When LiSr2O6I (space group R-3) is calculated with r2SCAN+D4, the electron band mass is 0.71 m₀. When ordered SiTe0.5S1.5 (space group Cm) is calculated with optPBE-vdW, the electron band mass is 0.95 m₀.